Q: What does HSE06 with spin-orbit coupling where it matters, over all directions give for Sc2TiO5 [#36]?
A: The CBM effective mass is 2.93 m_0.

Q: What does r2SCAN, without spin-orbit coupling, over all directions give for kyanite (Al2SiO5)?
A: The CBM effective mass is 0.42 m_0.

Task: estimate the r2SCAN+rVV10 result for hexagonal InGaO3 [#194].
Answer: CBM effective mass 0.23 m_0

Q: What does HSE06 with spin-orbit coupling where it matters, over all directions give for Ag2HgSiO4 [#82]?
A: The CBM effective mass is 0.34 m_0.

Task: estimate the r2SCAN+rVV10 result for Ag2SiF6 [#164].
Answer: CBM effective mass 0.50 m_0

Task: estimate the HSE06 with spin-orbit coupling where it matters, over all directions result for SrAlSiN3 [#4].
Answer: CBM effective mass 0.78 m_0

Task: estimate the r2SCAN, without spin-orbit coupling, over all directions result for BaSrInSbO6 [#216].
Answer: CBM effective mass 0.23 m_0

Task: estimate the r2SCAN, over all directions result for cubic perovskite PbTiO3.
Answer: CBM effective mass 0.75 m_0

Q: What does HSE06 with spin-orbit coupling where it matters, over all directions give for Cd2Ga2O5 [#160]?
A: The CBM effective mass is 0.23 m_0.

Q: What does r2SCAN, without spin-orbit coupling, over all directions give for BaY2S4 [#62]?
A: The CBM effective mass is 0.55 m_0.

Q: What does r2SCAN+rVV10 give for zinc-blende MgSe?
A: The CBM effective mass is 0.22 m_0.

Task: estimate the r2SCAN meta-GGA result for In2SnO5 [#63].
Answer: CBM effective mass 0.24 m_0